DFT results

We ran PBE+D4 on the ordered Cd$_{0.5}$Zn$_{0.5}$Te(11$\bar{2}$0) surface (space group P3m1, trigonal) (film thickness 9.0 Å) and found that its calculated lowest direct band-gap energy E$_{dir}$ is 1.899 eV.